DFT results

Crystal; Symmetry; System; Method; Remark; Result; experiment
H2HfSe; #160; Vac_H^0 (site 2 of 2), supercell size: 32 atoms; r2SCAN+D3(BJ); doubtful: the moment doesn't fit the electron count, so bands are partly filled on this k-mesh; "net spin moment of the cell 0.778 μB; largest spin moment on one atom 0.055 μB"; -
GeTi5; #65; (0 1 0) surface, t_film = 6.4 Å; HSE06; -; work function 4.48 eV; -
Pd4PtSe8; #166; Vac_Pt^0, 52-atom supercell, referenced to the pure elements; rev-vdW-DF2; doubtful: it includes the strain energy of another functional's geometry; formation energy -0.17 eV; -
Cr5NiS8; #2; (1 0 0) surface, t_film = 10.1 Å; HSE06; "not the ground state; doubtful"; electron affinity 5.10 eV; -
ZrGe; Cmcm; (010) surface, 10.1 Å film; HSEsol+SOC; -; calculated band gap 0.00 eV; bulk ZrGe (Pnma): band gap = 0 eV (metallic, no gap)
MoS4Ta; #160; H_i^0, supercell size: 24 atoms; r2SCAN+D3(BJ)-ATM+SOC; -; density of states within about 0.4 eV of the Fermi level 0.233 states/eV per atom; -
N2OTaY; #26; Vac_N^0 (site 1 of 2), 40-atom supercell, referenced to the pure elements; LDA; doubtful: it includes the strain energy of another functional's geometry; formation energy 4.21 eV; -
Al2Ga2In3P7; #160; Vac_P^0 (site 5 of 7), 42-atom supercell, referenced to the pure elements; r2SCAN+D3(BJ)-ATM; doubtful: it includes the strain energy of another functional's geometry; formation energy 3.44 eV; -